Computed values

Crystal & Space group & Case & Theory & Remark & Result \\
\hline
hafnium vanadium tantalum carbide (HfV$_2$Ta$_6$C$_6$) & #71 & - & r2SCAN meta-GGA & - & DOS near E$_F$ (about ±0.4 eV) 0.431 states/eV per atom; alloy formation enthalpy from the Immm parent compounds HfTa$_2$C$_2$ and VTa$_2$C$_2$ 37.58 meV per atom \\
LaIr2Al3 & Cmcm & neutral Al interstitial, 24-atom cell & r²SCAN+SOC & - & DOS near E$_F$ (about ±0.4 eV) 0.402 states/eV per atom \\
intermetallic Mg$_5$In$_6$Ga & #71 & - & GGA-PBEsol & - & DOS near E$_F$ (about ±0.4 eV) 0.396 states/eV per atom \\
Y$_8$As$_4$P$_3$S & #166 & Sb incorporated on the P sublattice (Sb$_{P}$), 1 in every 6 substituted & OFR2 & - & DOS near E$_F$ (about ±0.4 eV) 0.172 states/eV per atom \\
intermetallic Zr$_6$AuSn & #200 & - & HSE12 & - & DOS near E$_F$ (about ±0.4 eV) 0.545 states/eV per atom \\
copper oxide (Cu$_4$O$_3$) & #141 & Be incorporated on the Cu sublattice (Be$_{Cu}$) (4-fold site), Be doping level: 6.25% & HSE06 hybrid DFT & - & DOS near E$_F$ (about ±0.4 eV) 0.000 states/eV per atom; net magnetic moment of the simulation cell (spin only) 7 μB; maximum local spin moment 0.724 μB \\
scandium germanide (Sc$_5$Ge$_3$) & #69 & Mo incorporated on the Sc sublattice (Mo$_{Sc}$) (14-fold site), 1 in every 20 substituted & HSE06 hybrid DFT & - & DOS near E$_F$ (about ±0.4 eV) 0.591 states/eV per atom \\
intermetallic Sc$_4$Ir$_2$In & #166 & neutral Sc-site vacancy (V$_{Sc}$) (10-fold site), 49-atom simulation cell & DFT-LDA & - & DOS near E$_F$ (about ±0.4 eV) 0.681 states/eV per atom \\
yttrium ruthenium nickel phosphide (Y$_2$RuNi$_3$P$_4$) & #115 & Sb incorporated on the P sublattice (Sb$_{P}$) (site 2 of 3), 1 in every 16 substituted & HSE06 hybrid DFT & - & DOS near E$_F$ (about ±0.4 eV) 0.305 states/eV per atom \\
BaIrGa2 & P63/mmc & - & vdW-DF3-opt2 & - & DOS near E$_F$ (about ±0.4 eV) 0.724 states/eV per atom \\
intermetallic Mg$_2$PdAu$_4$Zn & #123 & Ga incorporated on the Au sublattice (Ga$_{Au}$), 1 in every 16 substituted & r²SCAN+rVV10+SOC & doubtful & DOS near E$_F$ (about ±0.4 eV) 0.281 states/eV per atom \\
intermetallic V$_7$Ni & #229 & - & vdW-DF & - & DOS near E$_F$ (about ±0.4 eV) 1.373 states/eV per atom \\
Nb$_{2}$MoReSe$_{8}$ & Pmm2 & neutral Re antisite on the Se site (site 2 of 4), 24-site supercell & GFN1-xTB (tight binding) & doubtful: it relaxed to a cell whose proportions differ from the given one's by over 8% & DOS near E$_F$ (about ±0.4 eV) 0.607 states/eV per atom \\
tantalum vanadium carbide (Ta$_2$V$_2$C$_3$) & #2 & Nb incorporated on the Ta sublattice (Nb$_{Ta}$), 1 in every 10 substituted & r2SCAN meta-GGA & - & DOS near E$_F$ (about ±0.4 eV) 0.475 states/eV per atom \\
intermetallic MgAu$_3$Cu & #15 & - & OFR2 & - & DOS near E$_F$ (about ±0.4 eV) 0.296 states/eV per atom \\
Cr$_3$CN & #63 & - & SOGGA & - & DOS near E$_F$ (about ±0.4 eV) 0.868 states/eV per atom \\
calcium iridium platinum silicide (Ca$_2$Ir$_3$PtSi$_4$) & #21 & - & SCAN+rVV10 & - & DOS near E$_F$ (about ±0.4 eV) 0.428 states/eV per atom \\
GaTa$_2$C MAX phase & - & Mo incorporated on the Ta sublattice (Mo$_{Ta}$), 1 in every 16 substituted & vdW-DF3-opt1 & - & DOS near E$_F$ (about ±0.4 eV) 0.376 states/eV per atom \\
YPd4Sb2 & P42/mnm & - & GGA-PBEsol & - & DOS near E$_F$ (about ±0.4 eV) 0.475 states/eV per atom; Voigt–Reuss–Hill shear modulus 38.13 GPa; Hill-averaged Young's modulus 104.7 GPa; elastic modulus C$_{11}$ 159.4 GPa; elastic modulus C$_{12}$ 126.7 GPa; elastic modulus C$_{13}$ 113.5 GPa \\
intermetallic Sc$_4$IrZn$_3$ & #123 & - & MS-B86bl & - & DOS near E$_F$ (about ±0.4 eV) 0.586 states/eV per atom \\
rhodium tin antimonide (Rh$_6$SnSb) & #225 & - & HSE12s & - & DOS near E$_F$ (about ±0.4 eV) 0.515 states/eV per atom \\
niobium silicide (Nb$_6$Si$_5$) & #15 & neutral Si-site vacancy (V$_{Si}$) (next to 8 Nb and 2 Si), 44-atom simulation cell & BEEF-vdW & - & DOS near E$_F$ (about ±0.4 eV) 0.565 states/eV per atom \\
intermetallic Ba$_2$Mg$_5$Ag$_5$ & #47 & - & LAK & - & DOS near E$_F$ (about ±0.4 eV) 0.515 states/eV per atom \\
platinum nickel germanide (Pt$_2$NiGe$_4$) & #166 & neutral Ge-site vacancy (V$_{Ge}$) (6-fold site), 28-atom simulation cell & GGA-PBEsol & - & DOS near E$_F$ (about ±0.4 eV) 0.389 states/eV per atom \\
Y5Ni2Te & Fmmm & neutral Te interstitial, 32-atom cell & r2SCAN meta-GGA & - & DOS near E$_F$ (about ±0.4 eV) 0.814 states/eV per atom \\
CsCl-type RuV & - & Cr incorporated on the vanadium sublattice (Cr$_{V}$), Cr doping level: 25% & HSE06 hybrid DFT & - & DOS near E$_F$ (about ±0.4 eV) 0.504 states/eV per atom; spin polarisation of the electronic states near the Fermi level 72.09 %; net magnetic moment of the simulation cell (spin only) 5.316 μB; maximum local spin moment 3.267 μB \\
intermetallic AuAg$_3$ & #12 & neutral Ag-site vacancy (V$_{Ag}$) (next to 9 Ag and 3 Au), 36-atom simulation cell & vdW-DF-C09 & - & DOS near E$_F$ (about ±0.4 eV) 0.269 states/eV per atom \\
ytterbium cadmium sulfide (Yb$_2$CdS$_4$) & #141 & neutral antisite Cd on the S sublattice (Cd$_{S}$), 28-atom simulation cell & r2SCAN meta-GGA & doubtful: a label or description may not fit the structure that was computed & DOS near E$_F$ (about ±0.4 eV) 3.798 states/eV per atom \\
HfTi4N4 & I4/m & - & WC & - & DOS near E$_F$ (about ±0.4 eV) 0.460 states/eV per atom \\
GeSiCSn & #6 & neutral Sn-site vacancy (V$_{Sn}$) (site 1 of 2), 32-atom simulation cell & r²SCAN+SOC & - & DOS near E$_F$ (about ±0.4 eV) 0.114 states/eV per atom \\
intermetallic Y$_2$Au$_3$AgGa$_4$ & #115 & neutral antisite Au on the Ga sublattice (Au$_{Ga}$) (site 3 of 3), 30-atom simulation cell & r2SCAN meta-GGA & - & DOS near E$_F$ (about ±0.4 eV) 0.421 states/eV per atom \\
L12 TiIr3 & Pm-3m & Lu substituting for Ti, 1 in 8 & HSE06 hybrid DFT & - & DOS near E$_F$ (about ±0.4 eV) 0.510 states/eV per atom \\